## BaPtAl in P4/nmm, No. 129
r²SCAN+rVV10 results
ρ_calc: 7.59 g cm⁻³
crystal binding energy relative to isolated atoms: 4.89 eV atom⁻¹
electronic density of states at the Fermi level N(EF): 0.62 per eV per atom

## vacancy-ordered double perovskite Cs2ZrBr6
r2SCAN results
hole effective mass in the heaviest direction: 1.69 m0
separation ΔE between the top valence band and the next lower band at the hole band edge: 0.00 eV
minimum energy separation to the next conduction band for states near the CBM: 0.00 eV
minimum VB1–VB2 splitting over states near the VBM: 0.00 eV
energy separation between the CBM and the opposite-spin conduction band edge: 0.00 eV
absolute VBM offset between spin channels: 0.00 eV

## KLi3SiO4 in P1, No. 1
r2SCAN results
computed E_gap: 4.51 eV

## GaAs with Be impurities at 10^18.45 cm⁻³, grown at 830 °C under conditions corresponding to 0.4 on a scale from anion-poor (0) to anion-rich (1)
VASP (PBEsol with hybrid band edges) results
remark: in holes, at the solubility limit
log10 of the doping limit in cm⁻³: 19.88

## CsAu4Sn2 in Fmm2, No. 42
r2SCAN results
formation energy from the elements: -0.17 eV atom⁻¹

## scheelite-type TlTcO4
HSE06 results
computed minimum direct band gap: 3.24 eV

## TbRu2Ge2 in I4/mmm, No. 139
r2SCAN results
remark: 4f moments left out
net spin moment: 0.00 μB per atom

## ErVO4 in I41/a, No. 88
r2SCAN results
ρ_calc: 6.80 g cm⁻³
energy relative to competing phases: 23 meV per atom